r2SCAN+rVV10 predicts that the (210) surface of Cu6Ga6Te5Se7 (space group P1) has a surface energy of 0.5 J/m2.
DFT (r2SCAN) gives a (010)-oriented surface of Ba5Sr7Sc2In2Ir4O24 (space group P2) a surface energy of 0.8 J/m2.
DFT (r2SCAN) predicts that a (100)-oriented surface of Na3PtAg2Sn3 (space group Pnma) has a surface energy of 0.6 J/m2.
DFT (r2SCAN) gives a (110)-oriented surface of K3PtO4 (space group Pnnm) (remark: perhaps lowered by a distortion) a surface energy of 0.4 J/m2.
DFT (r2SCAN) predicts that the (100) surface of Y2Hf3 (space group Pbcm) has a surface energy of 0.8 J/m2.
DFT (r2SCAN) gives a (111)-oriented surface of Sc2CuAs (space group Cmcm) a surface energy of 0.9 J/m2.
r2SCAN+rVV10 gives a (221)-oriented surface of Mg3In2Sn3As8 (space group P-42m) (remark: may be polar) a surface energy of 0.7 J/m2.
DFT (r2SCAN) gives a (221)-oriented surface of Ti2RuOs (space group Fm-3m) a surface energy of 3.2 J/m2.